Computed values

* K2BaPu3O12 (P-1): DFT-r2SCAN enthalpy of formation -2.57 eV per atom